Computed values

| compound | space group | functional | effective hole mass parallel to the ab plane [m_e] | m<sub>h</sub>* along c [m_e] |
|---|---|---|---|---|
| rubidium thallium niobium sulfide Rb<sub>2</sub>TlNbS<sub>4</sub> | I-4, no. 82 | r²SCAN+rVV10 | 3.0 | 2.5 |